Ru(EtCp)2 adsorbed on chlorinated rutile TiO2(110), with 2.6 terminal Cl and 2.6 bridging Cl per nm², coverage 0.87 per nm², intact by RPBE-D3//r2SCAN+rVV10 (remark: not checked against measurements; its spin isn't that in which it was relaxed; the gap nearly closes, so it's sensitive to the cell and method; depends on the slab's thickness) => binding energy to the surface (negative if bound) -1.14 eV
Ru(Me-amd)2(CO)2 adsorbed on Al-terminated RuAl(100) precovered with 2.5 CH3 per nm², 1.61 nm² cell, Me-amd: N,N'-dimethylacetamidinate by r2SCAN+rVV10//rev-vdW-DF2 (remark: the same calculation in rev-vdW-DF2 missed its lab check on clean surfaces) => ΔE_ads (negative for stable adsorption) -2.94 eV, adsorption energy relative to that on the clean surface (positive = destabilized) -0.71 eV